First-principles data

- amorphous indium zinc oxide with an atomic In:Zn ratio of 1:2, Zn atom (bonded to 4 O; 2.49 Å from the defect) at an O vacancy with one H 4.2 Å away (charge -1; as H on metal; the missing O was bonded to 2 In and 2 Zn; the metals nearest to the vacant site are In at 1.6 Å, Zn at 2.0 Å, Zn at 2.5 Å, In at 3.1 Å and Zn at 3.3 Å): r²SCAN (remark: not checked against measurements; a learned potential made the glass; it may ionize in a larger cell; metals trap two of the electrons, and in HSE06 such forms are almost never as stable as charge +1; without the cell's charged background, about 0.2 eV higher per unit of positive charge; with the core hole its sign may differ) initial-state Zn 1s binding energy relative to the average for zinc in the defect-free film -0.19 eV, initial-state zinc 1s core-electron binding energy minus that of the same atom without the defect -0.31 eV
- amorphous 2:1:3 indium-gallium-zinc oxide, Zn atom (bonded to 4 O; 3.78 Å from the defect) at interstitial H (charge -1; as a hydroxyl; nearest metals Zn at 2.1 Å, Zn at 2.3 Å, Zn at 2.4 Å, In at 2.5 Å and In at 2.7 Å): r²SCAN (remark: not checked against measurements; a learned potential made the glass; the structure isn't a minimum in HSE06; metals trap two of the electrons, and in HSE06 such forms are almost never as stable as charge +1; includes a lasting rearrangement of the glass; without the cell's charged background, about 0.2 eV higher per unit of positive charge; with the core hole its sign may differ) initial-state Zn 1s binding energy relative to the average for zinc in the defect-free film -0.40 eV, initial-state zinc 1s core-electron binding energy minus that of the same atom without the defect -0.05 eV
- amorphous In-Ga-Zn oxide (In:Ga:Zn = 1:3:6), Zn atom (neighbours O at 1.93, 2.11, 2.14 and 2.48 Å; H at 1.64 Å; nearest metal Ga at 2.82 Å; 1.64 Å from the defect) at an O vacancy holding two H (charge 0; as two H on metals; the missing O was bonded to 3 In and 1 Zn; nearest metals Zn at 2.3 Å, In at 2.3 Å, In at 2.4 Å, In at 2.5 Å and In at 3.0 Å): r²SCAN (remark: not checked against measurements; a learned potential made the glass; with the core hole its sign may differ) initial-state Zn 1s binding energy relative to the average for zinc in the defect-free film 0.63 eV, initial-state zinc 1s core-electron binding energy minus that of the same atom without the defect 0.42 eV
- amorphous gallium zinc oxide with an atomic Ga:Zn ratio of 1:5, Zn atom (neighbours O at 1.90, 1.92, 1.92 and 2.03 Å; nearest metal Zn at 2.88 Å; 2.3 Å from the defect) at interstitial H (charge +1; as a hydroxyl; nearest metals Zn at 2.3 Å, Zn at 2.3 Å, Zn at 2.4 Å, Zn at 2.6 Å and Zn at 2.9 Å): r²SCAN (remark: not checked against measurements; a learned potential made the glass; without the cell's charged background, about 0.2 eV higher per unit of positive charge; with the core hole its sign may differ) initial-state Zn 1s binding energy relative to the average for zinc in the defect-free film -0.16 eV, initial-state zinc 1s core-electron binding energy minus that of the same atom without the defect 0.40 eV
- amorphous gallium zinc oxide with an atomic Ga:Zn ratio of 1:1, Zn atom (bonded to 4 O; 2.58 Å from the defect) at interstitial H (charge -1; as a hydroxyl; nearest metals Ga at 2.3 Å, Zn at 2.4 Å, Zn at 2.6 Å, Zn at 2.7 Å and Zn at 2.9 Å): r²SCAN (remark: not checked against measurements; a learned potential made the glass; metals trap two of the electrons; without the cell's charged background, about 0.2 eV higher per unit of positive charge; with the core hole its sign may differ) initial-state Zn 1s binding energy relative to the average for zinc in the defect-free film -0.15 eV, initial-state zinc 1s core-electron binding energy minus that of the same atom without the defect -0.07 eV
- amorphous gallium zinc oxide with an atomic Ga:Zn ratio of 1:2, Zn atom (bonded to 4 O; 3.44 Å from the defect) at interstitial H (charge -1; as a hydroxyl; nearest metals Ga at 2.3 Å, Zn at 2.4 Å, Ga at 2.6 Å, Ga at 2.7 Å and Zn at 2.8 Å): r²SCAN (remark: not checked against measurements; a learned potential made the glass; it may ionize in a larger cell; metals trap two of the electrons, and in HSE06 such forms are almost never as stable as charge +1; without the cell's charged background, about 0.2 eV higher per unit of positive charge; with the core hole its sign may differ) initial-state Zn 1s binding energy relative to the average for zinc in the defect-free film -0.06 eV, initial-state zinc 1s core-electron binding energy minus that of the same atom without the defect -0.02 eV